Simulation summary

According to DFT (LDA), S replacing P (site 4 of 6) in AlIn<sub>6</sub>P<sub>6</sub>As (space group P1, No. 1) (1 in 12) (remark: doubtful: it includes the strain energy of another functional's geometry) has a substitution energy of -0.05 eV.